First-principles data

crystal  case  theory  remark  result
hydroxylated α-cristobalite SiO2(101) (single silanols, 4.9 OH/nm²)  band of the antisymmetric Si-O stretch of O bonded to two Si (one mode per cell) at the reacting site before the step O-SiMe3* + [AlMe2(OiPr)]2 → O-Al2Me3(OiPr)2* + SiMe4 (earlier: SiMe3(NMe2) binds at O-H and loses NMe2 as HNMe2), 1.6 nm² cell  rev-vdW-DF2  not checked against measurements  absolute IR intensity A per cell (E-field perpendicular to the surface) 340 km/mol
β-Si3N4(10-10) covered with NH2 (4.5 nm⁻²) and NH (4.5 nm⁻²)  band of the scissor of NH2 bonded to Si (2 modes per cell) at the reacting site before the step N-H* + SiMe3(NMe2) → N-SiMe3* + HNMe2, 1.3 nm² cell  GGA-PBEsol  not checked against measurements  absolute IR intensity A per cell (E-field perpendicular to the surface) 34 km/mol
hydroxyl-terminated α-Al2O3(0001) (15.3 μ-OH/nm²)  band of the umbrella of CH3 bonded to N (2 modes per cell) at the reacting site before the step O-H* + O-SiMe2(NMe2)* → (O)2SiMe2* + HNMe2 (earlier: SiMe2(NMe2)2 binds at O-H and loses NMe2 as HNMe2), 1.4 nm² cell  GGA-PBEsol  not checked against measurements; rough, from few k-points  absolute IR intensity A per cell (E ∥ surface, both directions summed) 3.6 km/mol
Si0.5Ge0.5(100), dimers OH-terminated on Si and H-terminated on Ge, alternating sides along the row  band of the bend of OH bonded to Si (mixed with the Si-O stretch of OH bonded to Si; motion of the slab's own bonds; 2 modes per cell) at the reacting site after the step O-H* + MoO2Cl2 → O-MoO2Cl* + HCl, 1.2 nm² cell  r2SCAN+rVV10  not checked against measurements; one random arrangement of the alloy; the product may have lower forms  absolute IR intensity A per cell (E-field perpendicular to the surface) 10 km/mol
otherwise hydrogen-terminated Si(111) surface  band of the antisymmetric deformation of SiH3 bonded to Si (4 modes per cell) at the reacting site after the step Si2H6(g) → SiH3* + SiH3* (at two neighbouring top atoms (bare Si and bare Si)), 1.2 nm² cell  GGA-PBEsol  not checked against measurements; the product may have lower forms  absolute IR intensity A per cell (E-field perpendicular to the surface) 0.3 km/mol
4H-SiC(0001), with one OH on each top Si atom  band of the Si-O stretch of OH bonded to Hf and Si (2 modes per cell) at the reacting site after the step O-H* + HfCl4 → O-HfCl3* + HCl, 1.0 nm² cell  r2SCAN+rVV10  not checked against measurements; an idealized termination; the product may have lower forms  absolute IR intensity A per cell (E-field perpendicular to the surface) 25 km/mol
uncovered (111) face of aluminum  band of the rock of CH3 bonded to Si (mixed with the antisymmetric Si-C stretch of CH3 bonded to Si; the 2nd highest in wavenumber of 3 such; 2 modes per cell) at the reacting site after the step SiMe3(NMe2) → SiMe3* + NMe2*, 1.1 nm² cell  rev-vdW-DF2  not checked against measurements; the product may have lower forms  absolute IR intensity A per cell (E-field perpendicular to the surface) 0.2 km/mol
amorphous InGaZnO4 with a surface OH density of 6.9 nm⁻²  band of the Si-O stretch of O bonded to Ga and Si (one mode per cell) at the reacting site after the step O-SiH2(NEt2)* + H2O → O-SiH2(OH)* + HNEt2 (earlier: SiH2(NEt2)2 binds at O-H and loses NEt2 as HNEt2), 1.2 nm² cell  GGA-PBEsol  not checked against measurements; one small patch, and a learned potential made the glass; the product may have lower forms; rough, from few k-points  absolute IR intensity A per cell (E ∥ surface, both directions summed) 410 km/mol
bare Mo(110)  band of the antisymmetric stretch of H bonded to Mo and Si (mixed with the symmetric stretch of H bonded to Mo and Si; 2 modes per cell) at the reacting site after the step SiH4 → SiH3* + H*, 1.1 nm² cell  r2SCAN+rVV10  not checked against measurements; the product may have lower forms  absolute IR intensity A per cell (E-field perpendicular to the surface) 3.0 km/mol
Ge(111), with one H on each top Ge atom  band of the symmetric Mo-O stretch of O bonded to Mo (one mode per cell) at the reacting site after the step Ge-H* + MoO2Cl2 → Ge-MoO2Cl* + HCl, 1.2 nm² cell  GGA-PBEsol  not checked against measurements; the product may have lower forms  absolute IR intensity A per cell (E-field perpendicular to the surface) 21 km/mol
hydroxylated m-HfO2(001) with 7.6 bridging OH/nm²  band of the bend of OH bonded to two Hf and Mo (mixed with the bend of OH bonded to two Hf; the higher in wavenumber of 2 such; one mode per cell) at the reacting site after the step O-H* + MoO2Cl2 → O-MoO2Cl* + HCl, 1.1 nm² cell  rev-vdW-DF2  not checked against measurements; the product may have lower forms  absolute IR intensity A per cell (E-field perpendicular to the surface) 29 km/mol
Ru(0001), with a quarter layer of O in hcp hollows (2×2)  band of the C-H stretch of CH3 bonded to Al and Ru (the higher in wavenumber of 2 such; one mode per cell) at the reacting site after the step AlMe3 → AlMe2* + Me*, 1.0 nm² cell  r2SCAN+rVV10  not checked against measurements; the product may have lower forms  absolute IR intensity A per cell (E-field perpendicular to the surface) 1.9 km/mol
clean TiO2(110) (rutile)  band of the Mo-O stretch of O bonded to Mo and Ti (mixed with the symmetric Mo-O stretch of O bonded to Mo and two Ti; one mode per cell) at the reacting site after the step MoO2Cl2 → MoO2Cl* + Cl*, 1.1 nm² cell  GGA-PBEsol  not checked against measurements; the product may have lower forms; rough, from few k-points  absolute IR intensity A per cell (E ∥ surface, both directions summed) 330 km/mol
Ir(111) with a (2×2) O adlayer at quarter-monolayer coverage in fcc hollows  band of the bend of CH bonded to two C and Ru (the 5th highest in wavenumber of 6 such; 7 modes per cell) at the reacting site after the step Ru(EtCp)2 → C14H17Ru* + H* (Ru(EtCp)2 dissociates at a C-H bond of an ethyl's CH3), 1.0 nm² cell  r2SCAN+rVV10  not checked against measurements; the product may have lower forms  absolute IR intensity A per cell (E-field perpendicular to the surface) 4.8 km/mol
uncovered InP(110)  band of the symmetric C-H stretch of CH3 bonded to Si (3 modes per cell) at the reacting site after the step SiMe3(NMe2) → SiMe3* + NMe2*, 1.5 nm² cell  r2SCAN+rVV10  not checked against measurements; the product may have lower forms  absolute IR intensity A per cell (E-field perpendicular to the surface) 2.8 km/mol
bare MgO(100)  band of the rock of CH3 bonded to N (the highest in wavenumber of 3 such; one mode per cell) at the reacting site after the step SiMe3(NMe2) → SiMe3* + NMe2*, 1.4 nm² cell  HSE06-D3(BJ)  not checked against measurements; the product may have lower forms  absolute IR intensity A per cell (E-field perpendicular to the surface) 5.6 km/mol
fluorinated wurtzite ZnO(10-10), with 11.9 F per nm²  band of the symmetric Zn-F stretch of F bonded to two Zn (4 modes per cell), 1.3 nm² cell  GGA-PBEsol  not checked against measurements; rough, from few k-points  absolute IR intensity A per cell (E ∥ surface, both directions summed) 96 km/mol